DFT results

With r²SCAN, we obtain for LaV3O9 [P2_1/m] an incompressibility of 74 GPa.
With HSE06, we obtain for BaCuScTe3 [Cmcm] a theoretical Eg of 0.85 eV.